## surface step MoBr4* + SiCl3* → MoBr3* + SiBrCl3* on the silicon-terminated (112) face of tetragonal MoSi2
harmonic transition-state theory on rev-vdW-DF2 results
remark: this method missed its lab check on barriers; close to its periodic image, so may depend on the cell's size; further bonds break past the saddle
common logarithm of the rate constant of the forward reaction in s⁻¹ per site, at 200 °C and unit coverages: -2.8
common logarithm of the rate constant of the forward reaction in s⁻¹ per site, at 300 °C and unit coverages: -0.1
common logarithm of the rate constant of the forward reaction in s⁻¹ per site, at 400 °C and unit coverages: 1.7
log₁₀(k_−1/s⁻¹), reverse step, per site with θ = 1 for each reacting adsorbate, T = 300 °C: -4.3

## PtF6(ads) → PtF5(ads) + F(ads) on Si-terminated PtSi(011) (axes b < a < c)
harmonic transition-state theory on RPBE//rev-vdW-DF2 results
remark: it probably has a faster way to split; further bonds break past the saddle
log10 kf(200 °C) in s⁻¹: 13.0
log10 kf(300 °C) in s⁻¹: 13.1
log10 kf(400 °C) in s⁻¹: 13.1
log₁₀(k_−1/s⁻¹), reverse step, per site with θ = 1 for each reacting adsorbate, T = 300 °C: -7.8
log10 of the reactive sticking coefficient at 300 °C: 0.0

## AlHCl* → AlCl* + H* on Ir(111)
harmonic transition-state theory on optB88-vdW//rev-vdW-DF2 results
remark: the same calculation in rev-vdW-DF2 missed its lab check on barriers; a bond is so stretched that an adsorbate may be little more than its pieces
log10 kf(200 °C) in s⁻¹: 11.7
log10 kf(300 °C) in s⁻¹: 12.0
log10 kf(400 °C) in s⁻¹: 12.2

## MoF2* → MoF* + F* on Mo(321)
harmonic transition-state theory on RPBE//rev-vdW-DF2 results
log10 kf(200 °C) in s⁻¹: 13.0
log10 kf(300 °C) in s⁻¹: 13.1
log10 kf(400 °C) in s⁻¹: 13.1
log₁₀(k_−1/s⁻¹), reverse step, per site with θ = 1 for each reacting adsorbate, T = 300 °C: 4.8

## Rh(CH3)(PF3)2(a) → Rh(PF3)2(a) + CH3(a) on the rhodium (111) surface
harmonic transition-state theory on rev-vdW-DF2 results
remark: this method missed its lab check on barriers; DFT didn't follow the whole path
log10 kf(200 °C) in s⁻¹: 10.7
log10 kf(300 °C) in s⁻¹: 11.0
log10 kf(400 °C) in s⁻¹: 11.2
log₁₀(k_−1/s⁻¹), reverse step, per site with θ = 1 for each reacting adsorbate, T = 300 °C: 10.2

## reaction CH2CHCCH2* + O* → CH2CCHCH* + OH* on the Ru(10-15) surface
harmonic transition-state theory on RPBE//rev-vdW-DF2 results
common logarithm of the rate constant of the forward reaction in s⁻¹ per site, at 200 °C and unit coverages: -5.2
common logarithm of the rate constant of the forward reaction in s⁻¹ per site, at 300 °C and unit coverages: -2.1
common logarithm of the rate constant of the forward reaction in s⁻¹ per site, at 400 °C and unit coverages: 0.2
log₁₀(k_−1/s⁻¹), reverse step, per site with θ = 1 for each reacting adsorbate, T = 300 °C: -1.0

## CHCHCHC* → CHCHCC* + H* on the Al-terminated Al3Ti(110) surface
harmonic transition-state theory on RPBE//rev-vdW-DF2 results
log10 kf(200 °C) in s⁻¹: 2.4
log10 kf(300 °C) in s⁻¹: 4.3
log10 kf(400 °C) in s⁻¹: 5.7
log₁₀(k_−1/s⁻¹), reverse step, per site with θ = 1 for each reacting adsorbate, T = 300 °C: 10.1

## CH3O* → CH3* + O* on N/Ti-terminated TiN(100)
harmonic transition-state theory on RPBE//rev-vdW-DF2 results
remark: a structure isn't fully relaxed
log10 kf(200 °C) in s⁻¹: -8.0
log10 kf(300 °C) in s⁻¹: -4.3
log10 kf(400 °C) in s⁻¹: -1.7
log₁₀(k_−1/s⁻¹), reverse step, per site with θ = 1 for each reacting adsorbate, T = 300 °C: -7.1

## CH2CHCHO* → CHCHCHO* + H* on Cu(111)
harmonic transition-state theory on rev-vdW-DF2 results
remark: this method missed its lab check on barriers
log10 kf(200 °C) in s⁻¹: 1.3
log10 kf(300 °C) in s⁻¹: 3.4
log10 kf(400 °C) in s⁻¹: 4.9
log₁₀(k_−1/s⁻¹), reverse step, per site with θ = 1 for each reacting adsorbate, T = 300 °C: 7.0
log10 of the reactive sticking coefficient at 300 °C: -7.6

## reaction Ni(CH2CCH2)(Cp)* → Ni(Cp)* + CH2CCH2* on Si-terminated NiSi2(111)
harmonic transition-state theory on r2SCAN+rVV10//rev-vdW-DF2 results
remark: the same calculation in rev-vdW-DF2 missed its lab check on barriers; the barrier may be far too high, as the path may not begin at the reactant's lowest pose
log10 kf(200 °C) in s⁻¹: 7.4
log10 kf(300 °C) in s⁻¹: 8.4
log10 kf(400 °C) in s⁻¹: 9.2
log₁₀(k_−1/s⁻¹), reverse step, per site with θ = 1 for each reacting adsorbate, T = 300 °C: 2.1

## splitting of adsorbed cyclo[CH(SiH2)CHCHCHCH] into adsorbed Cp and adsorbed SiH2 on the Ni/Si-terminated (111) facet of NiSi
harmonic transition-state theory on r2SCAN+rVV10//rev-vdW-DF2 results
remark: the same calculation in rev-vdW-DF2 missed its lab check on barriers; further bonds break past the saddle
log10 kf(200 °C) in s⁻¹: 8.9
log10 kf(300 °C) in s⁻¹: 9.7
log10 kf(400 °C) in s⁻¹: 10.2
log₁₀(k_−1/s⁻¹), reverse step, per site with θ = 1 for each reacting adsorbate, T = 300 °C: 5.8

## reaction ring-C6* → chain-C6* on Si-terminated tetragonal WSi2(112), chain-C6: a chain of bare carbon atoms, ring-C6: a ring of bare carbon atoms
harmonic transition-state theory on optB88-vdW//rev-vdW-DF2 results
remark: the same calculation in rev-vdW-DF2 missed its lab check on barriers; the surface itself rearranges; a pose that displaces a surface atom is lower
log10 kf(200 °C) in s⁻¹: 1.8
log10 kf(300 °C) in s⁻¹: 3.9
log10 kf(400 °C) in s⁻¹: 5.4

## *Al(CH3CH(CH2)CH3)2F → *Al(CH3CH(CH2)CH3)2 + *F on γ-TiAl(110) (Al-terminated)
harmonic transition-state theory on RPBE//rev-vdW-DF2 results
log10 kf(200 °C) in s⁻¹: 7.7
log10 kf(300 °C) in s⁻¹: 8.6
log10 kf(400 °C) in s⁻¹: 9.3
log₁₀(k_−1/s⁻¹), reverse step, per site with θ = 1 for each reacting adsorbate, T = 300 °C: 11.8
log10 of the reactive sticking coefficient at 300 °C: -7.5

## Al(CH3)2Cl* → Al(CH3)2* + Cl* on the Al-terminated Al3Ta(110) surface
harmonic transition-state theory on rev-vdW-DF2 results
remark: this method missed its lab check on barriers; the saddle is mainly another motion than the bond's breaking
log10 kf(200 °C) in s⁻¹: 7.0
log10 kf(300 °C) in s⁻¹: 8.0
log10 kf(400 °C) in s⁻¹: 8.8
log₁₀(k_−1/s⁻¹), reverse step, per site with θ = 1 for each reacting adsorbate, T = 300 °C: 10.9
log10 of the reactive sticking coefficient at 300 °C: 0.0

## surface reaction Al(N(CH3)2)(Me-amd)(ads) → Al(Me-amd)(ads) + N(CH3)2(ads) on Al3Sc(111) (Al/Sc termination), Me-amd: N,N'-dimethylacetamidinate
harmonic transition-state theory on r2SCAN+rVV10//rev-vdW-DF2 results
remark: the same calculation in rev-vdW-DF2 missed its lab check on barriers
log10 kf(200 °C) in s⁻¹: 0.2
log10 kf(300 °C) in s⁻¹: 2.4
log10 kf(400 °C) in s⁻¹: 3.9
log₁₀(k_−1/s⁻¹), reverse step, per site with θ = 1 for each reacting adsorbate, T = 300 °C: 8.3

## AlH3Cl* → AlH3* + Cl* on W(110)
harmonic transition-state theory on RPBE//rev-vdW-DF2 results
log10 kf(200 °C) in s⁻¹: 5.8
log10 kf(300 °C) in s⁻¹: 7.1
log10 kf(400 °C) in s⁻¹: 7.9
log₁₀(k_−1/s⁻¹), reverse step, per site with θ = 1 for each reacting adsorbate, T = 300 °C: 9.2

## decomposition of adsorbed SiH3N(C(CH3)(NCH3))(CH3) to adsorbed N,N'-dimethylacetamidinate and adsorbed SiH3 over the Co/Si-terminated (100) surface of CoSi, Me-amd: N,N'-dimethylacetamidinate
harmonic transition-state theory on optB88-vdW//rev-vdW-DF2 results
remark: the same calculation in rev-vdW-DF2 missed its lab check on barriers; it probably has a faster way to split; only an estimate, as no saddle converged
log10 kf(200 °C) in s⁻¹: 10.7
log10 kf(300 °C) in s⁻¹: 11.0
log10 kf(400 °C) in s⁻¹: 11.3
log₁₀(k_−1/s⁻¹), reverse step, per site with θ = 1 for each reacting adsorbate, T = 300 °C: 7.6
log10 of the reactive sticking coefficient at 300 °C: 0.0

## the reaction CH3CH* → CH3* + CH* on Si-terminated TaSi2(10-12)
harmonic transition-state theory on optB88-vdW//rev-vdW-DF2 results
remark: the same calculation in rev-vdW-DF2 missed its lab check on barriers
log10 kf(200 °C) in s⁻¹: -4.2
log10 kf(300 °C) in s⁻¹: -1.1
log10 kf(400 °C) in s⁻¹: 1.1
log₁₀(k_−1/s⁻¹), reverse step, per site with θ = 1 for each reacting adsorbate, T = 300 °C: -5.2

## reaction chain-C6* → 2 CCC* on Si-terminated IrSi(011) (axes b < a < c), chain-C6: a chain of bare carbon atoms
harmonic transition-state theory on RPBE//rev-vdW-DF2 results
log10 kf(200 °C) in s⁻¹: -4.9
log10 kf(300 °C) in s⁻¹: -1.9
log10 kf(400 °C) in s⁻¹: 0.2
log₁₀(k_−1/s⁻¹), reverse step, per site with θ = 1 for each reacting adsorbate, T = 300 °C: 8.3

## the reaction Ta(NH)F4* + H* → Ta(NH)F3* + HF* on N-terminated ε-TaN(10-11)
harmonic transition-state theory on r2SCAN+rVV10//rev-vdW-DF2 results
remark: the same calculation in rev-vdW-DF2 missed its lab check on barriers; only an estimate, as no saddle converged; a reactant or product has no intact minimum
common logarithm of the rate constant of the forward reaction in s⁻¹ per site, at 200 °C and unit coverages: -15.3
common logarithm of the rate constant of the forward reaction in s⁻¹ per site, at 300 °C and unit coverages: -10.2
common logarithm of the rate constant of the forward reaction in s⁻¹ per site, at 400 °C and unit coverages: -6.5

## HCO* → CH* + O* on Al/Ir-terminated IrAl(110)
harmonic transition-state theory on r2SCAN+rVV10//rev-vdW-DF2 results
remark: the same calculation in rev-vdW-DF2 missed its lab check on barriers
log10 kf(200 °C) in s⁻¹: 1.6
log10 kf(300 °C) in s⁻¹: 3.6
log10 kf(400 °C) in s⁻¹: 4.9
log₁₀(k_−1/s⁻¹), reverse step, per site with θ = 1 for each reacting adsorbate, T = 300 °C: 2.4

## surface reaction Al(acac)Cl2(ads) → AlCl2(ads) + acac(ads) on RhAl(110) with Al/Rh termination, acac: acetylacetonate
harmonic transition-state theory on rev-vdW-DF2 results
remark: this method missed its lab check on barriers; DFT didn't follow the whole path
log10 kf(200 °C) in s⁻¹: 1.2
log10 kf(300 °C) in s⁻¹: 3.8
log10 kf(400 °C) in s⁻¹: 5.6
log₁₀(k_−1/s⁻¹), reverse step, per site with θ = 1 for each reacting adsorbate, T = 300 °C: 8.1
log10 of the reactive sticking coefficient at 300 °C: -2.3

## HN(CH3)2* → N(CH3)2* + H* on the Si-terminated Mo3Si(110) surface
harmonic transition-state theory on RPBE//rev-vdW-DF2 results
log10 kf(200 °C) in s⁻¹: 2.7
log10 kf(300 °C) in s⁻¹: 4.5
log10 kf(400 °C) in s⁻¹: 5.9
log₁₀(k_−1/s⁻¹), reverse step, per site with θ = 1 for each reacting adsorbate, T = 300 °C: 7.2
log10 of the reactive sticking coefficient at 300 °C: -10.2

## reaction BC* → B* + C* on Al/Co-terminated CoAl(110)
harmonic transition-state theory on r2SCAN+rVV10//rev-vdW-DF2 results
remark: the same calculation in rev-vdW-DF2 missed its lab check on barriers; the saddle has no imaginary mode on a rigid slab; the slab's lower magnetic state isn't used
log10 kf(200 °C) in s⁻¹: 4.3
log10 kf(300 °C) in s⁻¹: 5.8
log10 kf(400 °C) in s⁻¹: 6.8
log₁₀(k_−1/s⁻¹), reverse step, per site with θ = 1 for each reacting adsorbate, T = 300 °C: -0.5